DFT results

| Crystal | Symmetry | System | Method | Remark | Result |
|---|---|---|---|---|---|
| Zr6Ge2Al | P-62m | - | GGA-PBEsol | doubtful: the average over energy may be far from the value at the Fermi level itself, and can even change the other way | mean density of states in a window of roughly ±0.2 eV centred on E_F 1.118 states/eV per atom |
| InB3P2As2 | Cm | - | rev-vdW-DF2 | - | mean density of states in a window of roughly ±0.2 eV centred on E_F 0.026 states/eV per atom |
| delafossite PdCoO2 | - | +1.6% (10-10) biaxial strain, out-of-plane dimension fixed | GGA-PBEsol | - | mean density of states in a window of roughly ±0.2 eV centred on E_F 0.200 states/eV per atom; average v_F 4.391 10⁵ m/s; strain energy 9.304 meV per atom; half-trace of the in-plane stress tensor (compression negative) 8.894 GPa |
| intermetallic Mg4NiRh | Cmmm | -3% (010) biaxial strain, out-of-plane dimension fixed | r²SCAN-L | - | mean density of states in a window of roughly ±0.2 eV centred on E_F 0.368 states/eV per atom; strain energy 17.00 meV per atom; half-trace of the in-plane stress tensor (compression negative) -5.614 GPa |
| intermetallic RuPdGa2 | Fm-3m | - | r²SCAN | - | mean density of states in a window of roughly ±0.2 eV centred on E_F 0.410 states/eV per atom; average v_F 4.979 10⁵ m/s; Drude plasma energy ħω_p averaged over directions 5.330 eV; orientation-averaged ρλ product 12.52 10⁻¹⁶ Ω m² |
| intermetallic Ta2W3Ru2 | R-3m | - | optB88-vdW | - | mean density of states in a window of roughly ±0.2 eV centred on E_F 0.850 states/eV per atom |
| Sr2Mg2SiGe | P4mm | -0.75% uniaxial strain along [110] | WC | - | mean density of states in a window of roughly ±0.2 eV centred on E_F 0.101 states/eV per atom |
| TiHfCAs | P63mc | keeping the TiNbCAs lattice | DFT-LDA | - | mean density of states in a window of roughly ±0.2 eV centred on E_F 0.628 states/eV per atom |
| intermetallic TaNiAl | P-6m2 | keeping the TaNiGa lattice | r²SCAN+rVV10 | - | mean density of states in a window of roughly ±0.2 eV centred on E_F 0.627 states/eV per atom; average v_F 2.638 10⁵ m/s; near-E_F spin polarization -32.82 %; largest single-site spin moment (m_max) 0.212 Bohr magnetons |
| GaAl3As2Bi2 | P3m1 | keeping the GaAl3As2Sb2 lattice | GGA-PBEsol | - | mean density of states in a window of roughly ±0.2 eV centred on E_F 0.069 states/eV per atom |
| NbIrCo | P63/mmc | +3.6% uniaxial strain along [11-20], other dimensions held | GGA-PBEsol | - | mean density of states in a window of roughly ±0.2 eV centred on E_F 0.814 states/eV per atom; strain energy 24.68 meV per atom; tension-positive uniaxial stress 15.45 GPa |
| hafnium palladium nitride (Hf2PdN) | R-3m | - | DFT-LDA | - | mean density of states in a window of roughly ±0.2 eV centred on E_F 0.548 states/eV per atom; average v_F 3.924 10⁵ m/s |